DFT results

[DFT (PBEsol)] KNi₄P₃ (space group P4/mmm, no. 123): shear modulus = 33 GPa, Young's modulus = 86 GPa
[r2SCAN+rVV10] BaTh₂Sb₂S (space group P4/nmm, no. 129), (001) facet: surface energy = 0.47 J/m²
[DFT (PBEsol)] LiNbO3-type MgTiO3 (space group R3c): density = 3.93 g/cm³, energy above competing phases = 22 meV/atom [lab value: MgTiO3 (geikielite, ilmenite type, R-3): density = 3.896 g/cm³ (299 K, X-ray diffraction)]
[DFT (r2SCAN)] Re₇Os (space group Fm3̄m, no. 225): formation energy = 0.05 eV per atom
[DFT (r2SCAN)] ScZrIr₂ (space group P4/mmm, no. 123), (311) facet: surface energy = 1.85 J/m²
[DFT (r2SCAN)] BeSiN₂ (space group Pmc2₁, no. 26): density = 3.26 g/cm³, energy above competing phases = -139 meV/atom, cohesive energy = 5.91 eV/atom [lab value: BeSiN2 (wurtzite, P63mc): density = 3.24 g/cm³ (X-ray density)]
[DFT (r2SCAN)] Ti47CoGe48 (space group Pm) (remark: the magnetic order is undecided): largest atomic moment = 1.59 μB, magnetisation = 0.02 T, size of the spin polarisation at Fermi level = 3 %
[r2SCAN+rVV10] NaNbS₆ (space group Cc, no. 9): density = 3.07 g/cm³, energy above competing phases = -23 meV/atom, cohesive energy = 4.08 eV/atom
[HSE06+D3] InNHF (space group Pmn2₁, no. 31): net magnetic moment = 0.00 μB per atom
[DFT (r2SCAN)] MgZnTa₂Nb₂O₁₂ (space group Cm, no. 8): volume = 11.5 Å³ per atom
[the study of adsorption in BEEF-vdW (on RPBE's structures)] Hf₃Sn₂N₂ (space group R3̄m, no. 166), (0001) facet, slab: large: spread of the adsorption energy of H over BEEF-vdW's ensemble = 0.08 eV
[r2SCAN+U] CeCoO4 (space group I41/a): density = 5.95 g/cm³, energy above competing phases = 243 meV/atom
[hybrid DFT (HSE06)] monoclinic BiScO₃: calculated least direct gap = 4.05 eV, calculated band gap with spin-orbit coupling = 3.62 eV
[DFT (r2SCAN)] BiSbO₃ (space group Pna2₁, no. 33): formation energy = -1.36 eV per atom
[r2SCAN+rVV10] Na₄TiTeSe₃ (space group P2₁, no. 4), (110) facet: surface energy = 0.37 J/m²
[hybrid DFT (HSE06)] HgVO3 (space group P-1): calculated least direct gap = 3.09 eV